Computed values

Ba6Ni5O15 (01-12) [R32], top layer O, then Ni by r²SCAN+U → γ_surf 1.1 J/m^2
SnPO3F [P21/c], vacant F site by r²SCAN+rVV10 with HSE06 band edges → (1-/1+) level relative to the valence band maximum 2.54 eV, (1-/1+) level's depth below the conduction band minimum 1.91 eV